First-principles data

clean ruthenium (0001) versus OH-terminated amorphous Ta$_{2}$O$_{5}$ (4.7 OH/nm²), initial uptake of (ethylcyclopentadienyl)(pyrrolyl)ruthenium with no inhibitor, precursor at 10 Pa; transition-state theory on r2SCAN+rVV10 (no better than guessing on published processes) (remark: this method missed its lab check on sticking probabilities; first steps on ideal surfaces, not a film's selectivity; one patch of a glass that a learned potential made; the slab has a lower form; this approach missed its lab check on selectivity; uptake on Ru(0001) may be too high; uptake on Ta2O5 may be too high); log10 of the relative uptake rate on Ru(0001) versus Ta$_{2}$O$_{5}$ at 150 °C: 0.0